Computed values

ScHfCN (space group P4/nmm) was studied in DFT (r2SCAN), where its total magnetic moment per atom equals 0.00 μB per atom.
Within DFT (r2SCAN), Cu2MnMgAs2 (space group P4mm, #99) is found to have a total magnetic moment per atom of 0.00 μB per atom.
hibonite (calcium hexaaluminate) was studied in DFT (r2SCAN), where its total magnetic moment per atom equals 0.00 μB per atom.
Within DFT (r2SCAN), Nd2MgTiO6 (space group R-3) (remark: 4f moments left out) is found to have a total magnetic moment per atom of 0.00 μB per atom.